At the r²SCAN level, Ti2TaCu3 in Cmmm shows a calculated density of 9.058 g/cm^3, an average distance from each atom to its closest neighbor of 2.706 Å, a cell length a of 3.854 Å, a b-axis lattice constant of 11.61 Å, a cell parameter along the c axis of 3.831 Å and a mean distance between the copper site and the 12 closest atoms of 2.723 Å.

According to HSE06, Ti2MoC2 in P-6m2 (remark: doubtful: it includes the strain energy of another functional's geometry) has a formation energy per atom of -0.6 eV/atom.